Calculated properties

Task: estimate the DFT (PBEsol) result for the Au3 Sn4 (100) surface (C2/m) (11.3-Å-thick slab).
Answer: surface energy σ 0.8 J/m^2

Task: estimate the PET-OMat-S (machine-learned potential) result for the Hf2 N1 (010) surface (Pnnm) (13.6-Å-thick slab).
Answer: surface energy σ 2.1 J/m^2